compound; space group; system; theory; remark; result
SrMg4La; No. 216; zinc substituting for magnesium (Zn(Mg)), 1 in 16; r²SCAN; -; DOS within ~0.4 eV of EF 0.748 states/eV per atom
La7Ir3; No. 186; neutral iridium-on-lanthanum antisite (Ir(La)) (site 3 of 3), 40-atom cell, La-rich; GGA-PBEsol; -; E_form 2.69 eV
La2CoNiN; No. 123; neutral nickel-site vacancy (V(Ni)), 30-atom cell; AM05; -; DOS within ~0.4 eV of EF 0.680 states/eV per atom
MnAu7; No. 139; neutral manganese-site vacancy (V(Mn)), 32-atom cell, Au-rich; r²SCAN; doubtful: it includes the strain energy of another functional's geometry; E_form 0.16 eV